low-cristobalite SiO2(101) with surface fluorine at an areal density of 4.9 nm⁻², C atom (bonded to 3 H and N; C-N 1.45 Å; one of 3 alike) of intact adsorbed Hf(NEtMe)4, adsorption density 0.61 nm⁻² | HSE06 ΔSCF on r²SCAN+rVV10 geometries (remark: not checked against measurements) | carbon 1s core-electron binding-energy shift relative to C bonded to 3 H and N in gaseous Hf(NEtMe)4, averaged over 4 such atoms: 0.39 eV
hydroxylated m-HfO2(-111) slab with 2.3 singly coordinated and 2.3 bridge-bonded OH groups per nm² of surface, C atom (in C13H17Hf; bonded to H, 2 C and Hf; one of 8 alike) of the adsorbed product of the step O-H* + Hf(MeCp)2Me(OMe) → O-Hf(MeCp)2Me* + MeOH, adsorption density 0.76 nm⁻² | r²SCAN ΔSCF on r²SCAN+rVV10 geometries (remark: not checked against measurements; the product may have lower forms) | core-level C 1s binding-energy shift (relative to C bonded to H, 2 C and Hf in gaseous Hf(MeCp)2Me(OMe), a mean over 4 such atoms): -0.25 eV | initial-state part of the C 1s shift (relative to C bonded to H, 2 C and Hf in gaseous Hf(MeCp)2Me(OMe), a mean over 4 such atoms): 0.59 eV | final-state (screening) part of the C 1s shift (relative to C bonded to H, 2 C and Hf in gaseous Hf(MeCp)2Me(OMe), a mean over 4 such atoms): -0.84 eV
clean α-Al2O3(0001) surface, C atom (in C9H24HfN3; bonded to 3 H and N; one of 3 alike) of the adsorbed product of the step Hf(NEtMe)4 → Hf(NEtMe)3* + NEtMe*, adsorption density 0.73 nm⁻² | PBEsol ΔSCF on r²SCAN+rVV10 geometries (remark: not checked against measurements; the product may have lower forms) | carbon 1s core-electron binding-energy shift relative to C bonded to 3 H and N in gaseous Hf(NEtMe)4, averaged over 4 such atoms: -0.38 eV
clean Co(0001) surface, C atom (bonded to 3 H and C; one of 3 alike) of intact adsorbed GaEt3, adsorption density 1.19 nm⁻² | r²SCAN ΔSCF on r²SCAN+rVV10 geometries (remark: not checked against measurements; at best metastable, as a reacted form is lower) | ΔBE (C 1s, adsorbate-free surface WF added) vs. C bonded to 3 H and C in TEGa gas: -1.12 eV | initial-state part of the C 1s shift (relative to C bonded to 3 H and C in gaseous GaEt3, after adding the adsorbate-free surface's work function): 1.00 eV | final-state (screening) part of the C 1s shift (relative to C bonded to 3 H and C in gaseous GaEt3, after adding the adsorbate-free surface's work function): -2.12 eV
hydroxylated m-ZrO2(-111) at a bridging OH coverage of 4.5 nm⁻², C atom (in C12H10Co2O6; bonded to O, C and 2 Co) of reacted dicobalt hexacarbonyl tert-butylacetylene (rearranged), adsorption density 0.75 nm⁻² | r²SCAN ΔSCF on r²SCAN+rVV10 geometries (remark: not checked against measurements; other products may be lower) | core-level C 1s binding-energy shift (relative to C bonded to O and Co in gaseous CCTBA, a mean over 6 such atoms): -2.06 eV | initial-state part of the C 1s shift (relative to C bonded to O and Co in gaseous CCTBA, a mean over 6 such atoms): -0.41 eV | final-state (screening) part of the C 1s shift (relative to C bonded to O and Co in gaseous CCTBA, a mean over 6 such atoms): -1.65 eV
SiO2 on the polar faces of 4H-SiC, C atom (bonded to 1 N at 1.58 Å and 3 Si at 1.90 to 2.04 Å; bonded to the added N; 1.3 Å into the 4H-SiC from the interface at the Si face (0001) of 4H-SiC) at a Si dangling bond (backed by three C) with N in place of the Si (charge 0; 1.1 Å into the 4H-SiC from the interface at the Si face (0001) of 4H-SiC) in a stack | r²SCAN ΔSCF on HSE06 geometries (remark: atoms' shifts narrowly missed their lab check; one small model of the interface) | C 1s CLS vs. the mean BE inside defect-free 4H-SiC: 1.48 eV
bare C54-phase TiSi2(001), C atom (bonded to 2 Si and 3 Ti of the surface) of reacted CF (split into C (on Si and Ti) and F (on Ti)), adsorption density 0.64 nm⁻² | RPBE ΔSCF on r²SCAN+rVV10 geometries (remark: not checked against measurements; the thin slab distorts; the surface is metastable, as it has a lower form; other products may be lower) | XPS chemical shift of C 1s vs. C bonded to 4 H in CH4(g) (adsorbate-free surface work function added): -4.46 eV
Si0.5Ge0.5(100)-(2×1) slab whose dimer atoms each carry one Cl, C atom (in CH3; bonded to 3 H, and to Si of the surface) of reacted AlMe2Cl (split into CH3AlCl2 (with Cl from the slab, on Cl) and CH3 (on Si)), adsorption density 0.82 nm⁻² | PBEsol ΔSCF on r²SCAN+rVV10 geometries (remark: not checked against measurements; one random arrangement of the alloy; other products may be lower) | chemical shift of the carbon 1s binding energy relative to carbon bound to 3 H and Al in vapour-phase dimethylaluminium chloride: -1.03 eV
β-Si3N4 (10-10) surface without adsorbates, C atom (in CH3In; bonded to 3 H and In) of reacted InMe3 (split into CH3In (on N) and 2 × CH3 (on Si)), adsorption density 0.76 nm⁻² | HSE06 ΔSCF on r²SCAN+rVV10 geometries (remark: not checked against measurements; other products may be lower) | C 1s core-level shift relative to C bonded to 3 H and In in gas-phase InMe3: 1.51 eV
bare TiN(100), C atom (bonded to 3 F, and to Ti of the surface) of intact adsorbed CF3, coverage 0.86 per nm² | r²SCAN ΔSCF on r²SCAN+rVV10 geometries (remark: not checked against measurements) | XPS chemical shift of C 1s vs. C bonded to 4 H in CH4(g) (adsorbate-free surface work function added): 1.49 eV | initial-state C 1s binding energy shift (vs. C bound to 4 H in gaseous CH4, work function of the adsorbate-free surface added): 4.75 eV | final-state (FS) term of the C 1s CLS (ref. C bound to 4 H in CH4 gas, adsorbate-free surface WF added): -3.26 eV
clean Ru(0001) surface, C atom (bonded to 3 H and N) of intact adsorbed HNEtMe, adsorption density 0.99 nm⁻² | RPBE ΔSCF on r²SCAN+rVV10 geometries (remark: not checked against measurements) | core-level C 1s binding-energy shift (relative to C bonded to 3 H and N in gaseous HNEtMe, after adding the adsorbate-free surface's work function): -0.82 eV
OH- and H-passivated Si(100)-2×1 (one of each per dimer, OH lining one side of the row and H the other), C atom (in C12H31MoN4; bonded to 3 H and N; C-N 1.47 Å; one of 2 alike) of reacted Mo(NtBu)2(NMe2)2 (turned into C12H31MoN4 (with H from the slab, on O)), adsorption density 0.42 nm⁻² | r²SCAN ΔSCF on r²SCAN+rVV10 geometries (remark: not checked against measurements; the surface is metastable, as it has a lower form; other products may be lower) | core-level C 1s binding-energy shift relative to C bonded to 3 H and N in gaseous Mo(NtBu)2(NMe2)2: -0.82 eV | initial-state part of the C 1s shift (relative to C bonded to 3 H and N in gaseous Mo(NtBu)2(NMe2)2): 0.54 eV | final-state (screening) part of the C 1s shift (relative to C bonded to 3 H and N in gaseous Mo(NtBu)2(NMe2)2): -1.36 eV
clean Al(111) surface, C atom (bonded to 2 H, O and C; one of 4 alike) of intact adsorbed Si(OEt)4, adsorption density 0.91 nm⁻² | RPBE ΔSCF on r²SCAN+rVV10 geometries (remark: not checked against measurements; the hole is probably overscreened in this small cell) | core-level C 1s binding-energy shift (relative to C bonded to 2 H, O and C in gaseous Si(OEt)4, after adding the adsorbate-free surface's work function): -0.41 eV
clean Mo(110) surface, C atom (bonded to H, 2 C and Ru; one of 4 alike) of intact adsorbed (2,4-dimethylpentadienyl)(ethylcyclopentadienyl)ruthenium, adsorption density 0.89 nm⁻² | r²SCAN ΔSCF on r²SCAN+rVV10 geometries (remark: not checked against measurements; partly dissociated, with a bond stretched by over 18%; a charge-transfer final state, so the main line may lie higher) | core-level C 1s binding-energy shift (relative to C bonded to H, 2 C and Ru in gaseous Ru(EtCp)(dmpd), a mean over 4 such atoms, after adding the adsorbate-free surface's work function): -0.55 eV | final-state (screening) part of the C 1s shift (relative to C bonded to H, 2 C and Ru in gaseous Ru(EtCp)(dmpd), a mean over 4 such atoms, after adding the adsorbate-free surface's work function): -2.05 eV
4H-silicon carbide, substitutional Al impurity at the Si site complexed with a C-on-Si antisite (AlSi–CSi), 4H polytype, charge -1, on the Si site with 4 C at 1.88 to 1.89 Å, atom: C with 3 Si at 1.84 to 1.85 Å and 1 Al at 1.97 Å, 2.0 Å from the defect | HSE06 ΔSCF on r²SCAN geometries (remark: such values missed their lab check) | C 1s binding energy shift with respect to the corresponding site in the pristine bulk: -1.13 eV | C 1s BE shift referenced to the mean over C sites in the pristine host: -1.15 eV
fluorinated wurtzite ZnO(10-10) with 11.9 F per nm², C atom (bonded to 3 H and C; one of 2 alike) of intact adsorbed acetylacetone (enol), adsorption density 0.75 nm⁻² | HSE06 ΔSCF on r²SCAN+rVV10 geometries (remark: not checked against measurements; the surface is metastable, as it has a lower form; at best metastable, as a reacted form is lower; a bond of the surface opens) | core-level C 1s binding-energy shift relative to C bonded to 3 H and C in gaseous Hacac, a mean over 2 such atoms: 0.55 eV
bare Ti(0001), C atom (in C2H5S; bonded to 3 H and C) of reacted EtSH (split into C2H5S (on Ti) and H (on Ti)), coverage 0.84 per nm² | r²SCAN ΔSCF on r²SCAN+rVV10 geometries (remark: not checked against measurements; other products may be lower) | core-level C 1s binding-energy shift (relative to C bonded to 3 H and C in gaseous EtSH, after adding the adsorbate-free surface's work function): -1.08 eV | initial-state part of the C 1s shift (relative to C bonded to 3 H and C in gaseous EtSH, after adding the adsorbate-free surface's work function): 0.88 eV | final-state (screening) part of the C 1s shift (relative to C bonded to 3 H and C in gaseous EtSH, after adding the adsorbate-free surface's work function): -1.96 eV
F-covered AlN(0001) (3 F per 4 topmost Al), C atom (in C2H5Zn; bonded to 3 H and C) of reacted ZnEt2 (split into C2H5Zn (on F) and C2H5 (on Al)), adsorption density 1.00 nm⁻² | HSE06 ΔSCF on r²SCAN+rVV10 geometries (remark: not checked against measurements; the slab has an unscreened polarization field; other products may be lower) | C 1s core-level shift (CLS) relative to C bonded to 3 H and C in gas-phase ZnEt2: -0.98 eV
clean Cu(111) surface, C atom (bonded to H, 2 C and La; one of 15 alike) of intact adsorbed LaCp3, adsorption density 1.14 nm⁻² | RPBE ΔSCF on r²SCAN+rVV10 geometries (remark: not checked against measurements; at best metastable, as a reacted form is lower) | core-level C 1s binding-energy shift (relative to C bonded to H, 2 C and La in gaseous LaCp3, after adding the adsorbate-free surface's work function): -1.43 eV
amorphous InGaZnO4 with 6.9 OH per nm², C atom (in C12H29N3Ta; bonded to 2 H, N and C; one of 4 alike) of the adsorbed product of the step O-H* + Ta(NtBu)(NEt2)3 → O-Ta(NtBu)(NEt2)2* + HNEt2, coverage 0.86 per nm² | HSE06 ΔSCF on r²SCAN+rVV10 geometries (remark: not checked against measurements; one small patch, and a learned potential made the glass; the surface is metastable, as it has a lower form; the product may have lower forms) | core-level C 1s binding-energy shift (relative to C bonded to 2 H, N and C in gaseous Ta(NtBu)(NEt2)3, a mean over 6 such atoms): -0.53 eV
bare GaN (10-10) substrate, C atom (bonded to H and 2 C; one of 5 alike) of intact adsorbed aniline, adsorption density 1.01 nm⁻² | HSE06 ΔSCF on r²SCAN+rVV10 geometries (remark: not checked against measurements) | core-level C 1s binding-energy shift relative to C bonded to H and 2 C in gaseous aniline, a mean over 5 such atoms: 0.32 eV
hydroxylated (0001) surface of hexagonal La2O3 with 10.0 OH groups per nm², C atom (bonded to 3 H and O) of intact adsorbed MeOH, adsorption density 0.83 nm⁻² | PBEsol ΔSCF on r²SCAN+rVV10 geometries (remark: not checked against measurements; one of several forms of this termination; the surface is metastable, as it has a lower form; a bond of the surface opens; a little less sure, as it converged slowly) | C 1s BE shift referenced to C with 3 H and one O as bonded neighbours in methanol vapour: -2.12 eV